crystal  symmetry  case  method  remark  result
anti-K2NiF4-type K4OBr2  -  -  optPBE-vdW  -  calculated minimum direct band gap 0.870 eV
ZnCuSr2O4  P4/mmm  +1% biaxial strain in the (001) plane  r2SCAN meta-GGA  -  D(E) averaged from about 0.2 eV below to about 0.2 eV above EF 0.088 states/eV per atom; E_strain 2.088 meV per atom; ⟨σ∥⟩ (tension positive) 2.062 GPa
ordered Hg0.5Zn0.5Se  Pmc2_1  -  DFT (PBEsol)  without LO-TO splitting  highest Γ-point phonon frequency 217 1/cm
ordered Ga0.5Al0.5As0.75P0.25  Cmm2  -  DFT (PBEsol)  without LO-TO splitting  highest Γ-point phonon frequency 403 1/cm